Calculated properties

According to DD-RSH-CAM, SnCaBr4 in C2/m has a calculated bandgap energy of 4.07 eV.

According to PBE0, PbSrTi2O6 in P4/mmm has a calculated bandgap energy of 3.97 eV. When Pb0.5Sr0.5TiO3 (alloy) is measured, the optical gap is 3.55 eV (film).

At the DFT-LDA level, FeSc3N in Pm-3m shows a calculated bandgap energy of 0.00 eV.

According to SCAN, SnCa3Ge5P6 in Cm has a calculated bandgap energy of 0.00 eV.

According to DFT-LDA, SrV2O6 (strontium metavanadate) in P-31m has a calculated bandgap energy of 1.59 eV.

According to HSE06 hybrid DFT, Pb3GeO8 in P2 (-4.5% biaxial strain in the (001) plane, other dimensions held) has a calculated bandgap energy of 1.26 eV.

At the HSE06 hybrid DFT level, Al2CoMn in P4/mmm (on the lattice of MnCoZn2) shows a calculated bandgap energy of 0.00 eV.

At the HSE06 hybrid DFT level, Ga2Ni4ZrHf3Sb2 in C2 (+1.2% uniaxial strain along [001]) shows a calculated bandgap energy of 0.60 eV.

At the DD-r2SCANH+SOC level, 3R-CuLaO2 shows a calculated bandgap energy of 4.50 eV.

According to PBEsol+SOC, double perovskite ZnUBa2O6 (+3% biaxial strain in the (001) plane) has a calculated bandgap energy of 1.43 eV.

At the optB86b-vdW level, AlPbZnZr in Pmmm (-1.6% biaxial strain in the (001) plane) shows a calculated bandgap energy of 0.00 eV.

At the RS-DDH level, ZrAg2Cl6 in R-3 shows a calculated bandgap energy of 4.53 eV.

At the r2SCAN+rVV10 level, Mo2TaSe2Te4 in P3m1 shows a calculated bandgap energy of 0.00 eV.

According to HSE06 hybrid DFT, AlCoCa2O6 in C2/m (remark: doubtful: the run may have ended in a false, metastable or unconverged electronic or spin state) has a calculated bandgap energy of 0.00 eV.

At the HSE06+D3 level, C4H6N2S2Ge in Pmmn shows a calculated bandgap energy of 4.65 eV.

According to optB88-vdW, CdCu2La2 in Immm has a calculated bandgap energy of 0.00 eV.